G0W0@ωB97X-D3(BJ)//ωB97X-D3(BJ) predicts that gaseous GeCl3(NEtMe) (name: trichloro(ethylmethylamino)germane) (remark: not checked against measurements) has a binding energy of occupied level 17, counted from the highest, with levels of like energy grouped of 20.4 eV, a binding energy of occupied level 18, counted from the highest, with levels of like energy grouped of 22.3 eV, a binding energy of occupied level 19, counted from the highest, with levels of like energy grouped of 24.4 eV, a binding energy of occupied level 20, counted from the highest, with levels of like energy grouped of 25.0 eV, a binding energy of occupied level 21, counted from the highest, with levels of like energy grouped of 26.1 eV and a binding energy of occupied level 22, counted from the highest, with levels of like energy grouped of 28.4 eV.
G0W0@ωB97X-D3(BJ)//ωB97X-D3(BJ) gives gaseous (CF3)2C=CH2 (name: hexafluoroisobutene) (remark: not checked against measurements) a binding energy of occupied level 17, counted from the highest, with levels of like energy grouped of 27.3 eV, a binding energy of occupied level 18, counted from the highest, with levels of like energy grouped of 38.3 eV and a binding energy of occupied level 19, counted from the highest, with levels of like energy grouped of 41.3 eV.
G0W0@ωB97X-D3(BJ)//ωB97X-D3(BJ) predicts that gaseous C4F10 (name: decafluorobutane) (remark: not checked against measurements) has a binding energy of occupied level 17, counted from the highest, with levels of like energy grouped of 26.0 eV, a binding energy of occupied level 18, counted from the highest, with levels of like energy grouped of 27.3 eV, a binding energy of occupied level 19, counted from the highest, with levels of like energy grouped of 39.3 eV and a binding energy of occupied level 21, counted from the highest, with levels of like energy grouped of 40.9 eV.